DFT results

C2Hf8N3(110) in C2/m, monoclinic, 11.0 Å thick layer
functional: r2SCAN+SOC
calculated bandgap: 0.00 eV

C3MoTi2(001) in Pnma, orthorhombic, 9.1 Å thick layer
functional: r2SCAN
average nearest-neighbor distance ⟨d_NN⟩: 2.080 Å
z_max − z_min of the slab's atomic positions: 7.776 Å
minimum interatomic distance: 1.984 Å

AuFePd3(001) in C2/c, monoclinic, 6.7 Å thick layer
functional: r2SCAN
density of states N(E) averaged over approximately E_F ± 0.2 eV: 0.613 states/eV per atom
spin polarisation of the electronic states near the Fermi level: -52.27 %
maximum local spin moment: 3.609 μ_B

MgTi5Ni6 in C2/m
functional: PBEsol
density of states N(E) averaged over approximately E_F ± 0.4 eV: 1.052 states/eV per atom